First-principles data

crystal  symmetry  case  theory  remark  result  experiment
MnFe3Ni3Co intermetallic  Pmm2  pressurized to 3 GPa  r²SCAN  -  density of states within about 0.4 eV of the Fermi level 0.785 states/eV per atom; spin polarisation near the Fermi level -63.49 %; largest spin moment on one atom 3.411 μB  -
arsenic(III) telluride (As2Te3)  C2/m  -  r2SCAN+rVV10  doubtful  mean electron mass 0.15 electron masses  electron mass 0.36 m_e (300 K)
Cs2MgH2F2  I4/mmm  -  HSE06@PBE  -  calculated band gap 5.0 eV  -
manganese niobium antimonide MnNbSb2  P-3m1  -  PET-OMat-S (machine-learned potential)  -  energy of formation 0.0 eV per atom  -
ordered Ga0.4Al0.6As  I-4m2  (001) plane strained biaxially by +0.8%  revPBE+D3(BJ)  -  hole mass (harmonic mean over directions) 0.222 m_e; energy relative to the unstrained cell 1.003 meV/atom; mean in-plane stress, positive in tension 0.889 GPa  -
platinum(IV) sulfide (PtS2)  P-3m1  uniaxially strained by -0.8% along [1-100]  GFN1-xTB (tight binding)  -  lowest optical phonon at the zone centre (negative if imaginary) 186.6 cm⁻¹  -
Re2FeCu  Pmm2  -3.6% uniaxial strain along [001], other dimensions held  GGA-PBE  -  calculated band gap 0.0 eV  -
GaBNP  Pmn21  -  MS2  -  energy of formation -0.5 eV per atom  -
ordered Zn0.5Hg0.5S0.5Te0.5  R3m  -  Stillinger-Weber (force field)  -  bulk modulus 65 GPa  -
GaAlP2  Cm  -  r²SCAN  -  energy of formation -0.6 eV per atom  -
Au3CuBi4  P2/m  -  GGA-PBEsol  -  density 12.84 g/cm³; mean distance to the nearest neighbour 2.797 Å; lattice constant a 5.454 Å; lattice constant b 4.496 Å; lattice constant c 7.863 Å; β of the conventional cell 90.61 °  -
iron aluminum fluoride FeAl2F9  P-3m1  (0001) plane strained biaxially by +2%  PET-OMat-S (machine-learned potential)  -  energy relative to the unstrained cell 5.002 meV/atom; mean in-plane stress, positive in tension 3.071 GPa  -